r2SCAN meta-GGA predicts that an O atom (bonded to 2 In and 1 Ga; 3.37 Å from the defect) at interstitial H (charge -1; as a hydroxyl; nearest metals Ga at 2.4 Å, In at 2.5 Å, Ga at 3.0 Å, In at 3.3 Å and Ga at 3.3 Å) in amorphous indium gallium zinc oxide with an atomic ratio of In:Ga:Zn = 1:2:1 (remark: such values missed their lab check; a learned potential made the glass; metals trap two of the electrons, and in HSE06 such forms are almost never as stable as charge +1; includes a lasting rearrangement of the glass) has an oxygen-17 quadrupolar coupling C_Q of 5.45 MHz and an electric field gradient asymmetry parameter of 0.28.

RPBE gives a 5-atom rhodium cluster adsorbed on θ-TaN(0001) whose next N sites are all filled by NH (prior to any reaction with the substrate) (remark: the same calculation in r2SCAN+rVV10 missed its lab check; a lower flat form between the capping groups may have been missed; an idealized termination) an energy of the heaped or upright form less the flat-lying form of -1.46 eV.

RPBE//rev-vdW-DF2 gives Ru(OH)F$_4$(ads) → RuOF$_4$(ads) + H(ads) on the Ru(0001) surface (remark: this method puts whole depositions too far uphill) a ΔE$_r$ (each adsorbed species calculated separately) of -0.04 eV.

optB88-vdW//r2SCAN+rVV10 predicts that the reaction Mo(NtBu)2(NMe2)2 → Mo(NtBu)2(NMe2)* + NMe2* (Mo(NtBu)2(NMe2)2 = bis(tert-butylimido)bis(dimethylamido)molybdenum) at a full inhibitor layer of acetylacetone (enol) (bound by Hacac → C5H7O2* + ½ H2; 2.7 per nm²), less one molecule per cell, on clean W(110) (simulation cell cross-section 1.48 nm²) (remark: not checked against measurements; a product has no bond to the surface, and might desorb) has a reaction energy to the adsorbed products, relative to the separated reactants of -0.48 eV.

transition-state theory on rev-vdW-DF2//r2SCAN+rVV10 gives the reaction [C6H6N]* + MoOCl4 → Cl* + [C6H6N]MoOCl3 at a full inhibitor layer of aniline (bound by aniline + OH* → C6H6N* + H2O; 4.5 per nm²), less one molecule per cell, on amorphous Al$_2$O$_3$ with 7.2×10¹⁴ OH/cm² (A = 1.11 nm², P = 10 Pa) (remark: not checked against measurements; from a constrained structure, not a true saddle; one patch of a glass that a learned potential made; the slab has a lower form; with estimated vibrations) an Arrhenius activation energy at 400 °C, relative to the adsorbed state of 0.87 eV, a log10 of the rate constant from the adsorbed state in s⁻¹ at 400 °C of 6.7 and a log10 of the reactive sticking coefficient at 400 °C of -4.3.

rev-vdW-DF2 predicts that the elementary step Al(CH$_3$CH(CH$_2$)CH$_3$)2Br* → Al(CH$_3$CH(CH$_2$)CH$_3$)2* + Br* over the Al-terminated (110) surface of γ-TiAl (remark: this method missed its lab check) has a forward barrier E$_a$,fwd, referenced to the adsorbed reactant of 0.13 eV and an apparent activation barrier, referenced to the gas-phase reactant of -1.41 eV.

ωB97X-D3(BJ) predicts that gaseous InMe2(NEtMe)⁺ (doublet, cation of: (ethylmethylamido)dimethylindium) has a Hirshfeld charge q(In) of 0.71 e, a Hirshfeld charge q(CH3) of each methyl ligand of -0.07 e, a stockholder (Hirshfeld) charge on the ethyl(methyl)amido ligand of 0.42 e, a Hirshfeld N$_α$ − N$_β$ for the In atom of 0.01, a Hirshfeld spin population ρ$_{spin}$ of each coordinated methyl group of 0.01 and a spin population on the NMeEt fragment from Hirshfeld analysis of 0.97.

HSE06 + transition-state theory with r2SCAN prefactors predicts that oxygen vacancy in 10:1:1 amorphous In-Ga-Zn oxide (In:Ga:Zn cation ratio) (averaged over samples) (remark: a learned potential made the glass; not checked against measurements) has a common logarithm of the defect's effective diffusion coefficient in cm² s⁻¹, 100 °C, E$_F$ = E$_C$, trapping at charge 0 included of -18.9, a common logarithm of the defect's effective diffusion coefficient in cm² s⁻¹, 200 °C, E$_F$ = E$_C$, trapping at charge 0 included of -15.2, a common logarithm of the defect's effective diffusion coefficient in cm² s⁻¹, 300 °C, E$_F$ = E$_C$, trapping at charge 0 included of -12.9 and a common logarithm of the defect's effective diffusion coefficient in cm² s⁻¹, 400 °C, E$_F$ = E$_C$, trapping at charge 0 included of -11.3.

LDA on r2SCAN+rVV10 geometries gives (001)-oriented polar orthorhombic Hf$_{0.5}$Zr$_{0.5}$O$_2$ (space group Pca2_1) between short-circuited titanium-terminated TiN(111) electrodes (8 cation planes thick, ordered alloy, rock-salt TiN strained to fit the film, abrupt single-domain model, polarization counted from cubic fluorite, with 1/2 N added for each outermost cation at its top interface) (remark: not checked against measurements; a band edge is near the Fermi level in r2SCAN+rVV10, so carriers may spill into the film; such voltages were far off in lab checks, mostly with the wrong sign) a built-in voltage V$_{bi}$ (top minus bottom electron barrier, D = 0) of 0.11 V.

harmonic transition-state theory on optB88-vdW//rev-vdW-DF2 gives the reaction cyclo[C(O)CCHCHCHCHCHCH]* + O* → cyclo[C(O)CCCHCHCHCHCH]* + OH* on Cu(111) (remark: the same calculation in rev-vdW-DF2 missed its lab check on barriers) a log10 of the forward rate constant in s⁻¹ at 200 °C, per site at unit coverages of 2.2, a log10 of the forward rate constant in s⁻¹ at 300 °C, per site at unit coverages of 4.3, a log10 of the forward rate constant in s⁻¹ at 400 °C, per site at unit coverages of 5.8 and a log10 of the site-normalized backward rate constant in s⁻¹ at unit coverages, 300 °C of 4.5.

optB88-vdW//rev-vdW-DF2 predicts that a PhEt overlayer on Mo(321) (1.11 nm² cell, PhEt: ethylbenzene) (remark: not checked against measurements) has a coverage-averaged adsorption energy at 0.9/nm², per adsorbate, negative when stable of -2.41 eV, a coverage-averaged adsorption energy at 1.8/nm², per adsorbate, negative when stable of -2.41 eV, a coverage-averaged adsorption energy at 2.7/nm², per adsorbate, negative when stable of -1.89 eV and a coverage-averaged adsorption energy at 3.6/nm², per adsorbate, negative when stable of -1.29 eV.

RPBE on r2SCAN geometries predicts that Ir_Nb in a-NbN (average over sites) (remark: not checked against measurements; a learned potential made the glass) has a substitution energy with bulk Ir and bulk Nb as reference states of 2.46 eV.

rev-vdW-DF2 predicts that SiCl3 adsorbed on Ni-terminated δ-Ni2Si(100) (axes b < a < c) (remark: this method missed its lab check) has an energy of formation from HCl(g), SiH$_4$(g) and H$_2$(g) of -3.96 eV.

RPBE gives a Si dangling bond (backed by two C and one N) near the interface of nitrided SiO2 on 4H-SiC(11-20) (0.6 Å into the 4H-SiC from interface 1, total charge 0, reaction: Si-F + H2O → Si-OH + HF) (remark: one path at one site in one model; an end point may not be fully relaxed; the reactants have a lower arrangement; not checked against measurements) a forward barrier height of 1.11 eV and a ΔE = E$_{final}$ − E$_{initial}$ of 0.75 eV.

HISS predicts that a rhenium dopant on a zirconium site in monoclinic ZrO$_2$ (total spin moment of 2 μB in the -1 charge state and 1 μB in the -2 charge state, with a metastable structure in the -1 charge state) (remark: one charge is never the lowest (negative U); the spin is unsure; a lower electronic state was found; the host also self-traps holes; such values missed their lab check) has an emission FWHM at 0 K for hole capture in charge state -2 of 0.46 eV.

r2SCAN+rVV10 gives HfCl4 adsorbed on β-Si3N4(0001) with 6.0 NH2 and 6.0 NH per nm² (coverage 0.67 per nm², intact) a net Bader charge of the adsorbate of -0.11 e and an adsorption-induced vacuum level shift of 1.34 eV.